r2SCAN+rVV10 run on a free-standing (110) film of 4 cation layers cut from non-polar orthorhombic (Pbcn) ZrO2, indexed on a 5.0 × 5.6 × 5.2 Å cell, with 3 H2O taken up on each face per 39 Å² cell (remark: not checked against measurements; the Pbcn crystal isn't quite a minimum; it may have no barrier to the lower form; only metastable) finished: (d_1,2 − d_bulk)/d_bulk for cation planes numbered from the surface (mean over both sides of the slab) = -3.1 %, (d_2,3 − d_bulk)/d_bulk for cation planes numbered from the surface (mean over both sides of the slab) = -2.2 %
r2SCAN+rVV10 run on freestanding (111)-oriented Hf0.5Zr0.5O2 thin film 4 cation layers thick, cut from the ferroelectric orthorhombic Pca2_1 phase, polar axis c, Hf and Zr in alternate planes, bare (remark: this method missed its lab check) finished: cation interlayer relaxation Δd_1,2 vs. bulk (counted from the P+ surface) = 0.2 %, cation interlayer relaxation Δd_2,3 vs. bulk (counted from the P+ surface) = 0.4 %, cation interlayer relaxation Δd_3,4 vs. bulk (counted from the P+ surface) = 0.1 %
r2SCAN+rVV10 run on a free-standing (100) film of 6 cation layers cut from cubic (fluorite, Fm-3m) CeO2, with 2 H2O taken up on each face per 29 Å² cell (remark: not checked against measurements) finished: (d_1,2 − d_bulk)/d_bulk for cation planes numbered from the surface (mean over both sides of the slab) = -0.1 %, (d_2,3 − d_bulk)/d_bulk for cation planes numbered from the surface (mean over both sides of the slab) = 0.0 %, (d_3,4 − d_bulk)/d_bulk for cation planes numbered from the surface (mean over both sides of the slab) = 0.0 %
r2SCAN+rVV10 run on a free-standing (111) film of 5 cation layers cut from cubic (Fm-3m) HfO2, in-plane lattice relaxed, with areas as cut, bare, held to its symmetry (remark: this method missed its lab check; keeps its phase only while its symmetry is held) finished: (d_1,2 − d_bulk)/d_bulk for cation planes numbered from the surface (mean over both sides of the slab) = 1.6 %, (d_2,3 − d_bulk)/d_bulk for cation planes numbered from the surface (mean over both sides of the slab) = 3.3 %